* wurtzite GaN in P63mc, Be on Ga's site next to Mn on Ga's site, in its lowest form at each charge: r²SCAN (remark: not checked against measurements) lowest principal value of the elastic dipole (positive if it expands the crystal) (charge 0) -12.0 eV, middle principal value of the elastic dipole (positive if it expands the crystal) (charge 0) -10.4 eV, highest principal value of the elastic dipole (positive if it expands the crystal) (charge 0) -5.6 eV
* aluminum nitride (AlN), carbon-on-nitrogen substitution adjacent to a magnesium-on-aluminum substitution (CN–MgAl), in its lowest form at each charge: HSE06 (remark: the spin is unsure; not checked against measurements) lowest principal value of the elastic dipole (positive if it expands the crystal) (charge 0) 7.4 eV, middle principal value of the elastic dipole (positive if it expands the crystal) (charge 0) 10.6 eV, highest principal value of the elastic dipole (positive if it expands the crystal) (charge 0) 17.4 eV
* baddeleyite-type hafnia, tantalum-on-hafnium substitution adjacent to an yttrium-on-hafnium substitution (TaHf–YHf), in its lowest form at each charge: HSE06 (remark: not checked against measurements) lowest principal value of the elastic dipole (positive if it expands the crystal) (charge 0) 1.8 eV, middle principal value of the elastic dipole (positive if it expands the crystal) (charge 0) 4.0 eV, highest principal value of the elastic dipole (positive if it expands the crystal) (charge 0) 7.1 eV
* 4H-silicon carbide, carbon antisite on the silicon site adjacent to a chlorine-on-carbon substitution (CSi–ClC), in its lowest form at each charge: HSE06 (remark: not checked against measurements) lowest principal value of the elastic dipole (positive if it expands the crystal) (charge +2, Fermi level at the valence band top) -8.8 eV, middle principal value of the elastic dipole (positive if it expands the crystal) (charge +2, Fermi level at the valence band top) 0.8 eV, highest principal value of the elastic dipole (positive if it expands the crystal) (charge +2, Fermi level at the valence band top) 16.6 eV
* corundum (aluminum oxide), chlorine-on-oxygen substitution adjacent to a germanium-on-aluminum substitution (ClO–GeAl), in its lowest form at each charge: HSE06 (remark: not checked against measurements) lowest principal value of the elastic dipole (positive if it expands the crystal) (charge 0) 25.7 eV, middle principal value of the elastic dipole (positive if it expands the crystal) (charge 0) 37.1 eV, highest principal value of the elastic dipole (positive if it expands the crystal) (charge 0) 43.9 eV
* m-zirconium dioxide, carbon-on-oxygen substitution adjacent to an yttrium-on-zirconium substitution (CO–YZr), in its lowest form at each charge: r²SCAN (remark: not checked against measurements) lowest principal value of the elastic dipole (positive if it expands the crystal) (charge +3, Fermi level at the valence band top) 10.8 eV, middle principal value of the elastic dipole (positive if it expands the crystal) (charge +3, Fermi level at the valence band top) 16.2 eV, highest principal value of the elastic dipole (positive if it expands the crystal) (charge +3, Fermi level at the valence band top) 22.2 eV
* silicon (Si), substitutional bismuth dopant adjacent to a silicon self-interstitial (Bi_Si–Si_i), in its lowest form at each charge: HSE06 lowest principal value of the elastic dipole (positive if it expands the crystal) (charge +1, Fermi level at the valence band top) 13.0 eV, middle principal value of the elastic dipole (positive if it expands the crystal) (charge +1, Fermi level at the valence band top) 15.5 eV, highest principal value of the elastic dipole (positive if it expands the crystal) (charge +1, Fermi level at the valence band top) 18.7 eV